When NiMn3 (No. 123) is calculated with r²SCAN, the volume is 14 Å³/atom.